Pd2PtAl [P4/mmm] | r2SCAN | calculated band gap: 0.00 eV
LaCu2F6 [C2/m, #12], (110) slab, 11.1 Å thin film | r2SCAN+D4 | calculated band gap: 0.00 eV
Ga3BN3P [P3m1, #156], (11-20) slab, 4.8 Å thin film | r2SCAN+rVV10 | calculated band gap: 1.34 eV
Sr2Sn, (001) film, about 10 Å thick, with Ca for the outermost Sr | PBEsol | calculated band gap: 0.32 eV
CuIn4 [P4/nbm], (001) surface, 17.3 Å film | PBEsol | calculated band gap: 0.00 eV
Ag3BrI2 [Imm2, #44], (100) slab, 11.3 Å thin film | HSEsol | calculated band gap: 2.57 eV
Pd4Al [P2_13, #198] | HISS | calculated band gap: 0.00 eV
TaPd2 [I4/mmm, #139], (001) slab, 16.7 Å thin film | r2SCAN | calculated band gap: 0.00 eV
Cd3Zn2S5 [C2, #5], (100) slab, 17.9 Å thin film | r2SCAN | calculated band gap: 1.41 eV
CdSnZnO3 [P2_1/m, #11], (010) slab, 6.6 Å thin film | HISS | calculated band gap: 2.34 eV
Ag4In4TeSe7 [P1, #1] | HSE06 | calculated band gap: 0.56 eV
zincblende AlAs [F-43m, #216], (110) slab, 8.0 Å thin film | SCAN | calculated band gap: 1.48 eV; vs experiment: bulk AlAs (cubic, F-43m): band gap = 2.16 eV (indirect)
K2Na2ThO4 [C2/m, #12], (001) slab, 14.2 Å thin film | r2SCAN | calculated band gap: 2.07 eV
PtZn3 [I4/mmm, #139], (100) slab, 3.8 Å thin film | PBEsol | calculated band gap: 0.00 eV
Co5Cu2 [Immm, #71] | r2SCAN | calculated band gap: 0.00 eV
Ca4InSb [P4/mmm, #123], (101) slab, 12.9 Å thin film | HSE06 | calculated band gap: 0.28 eV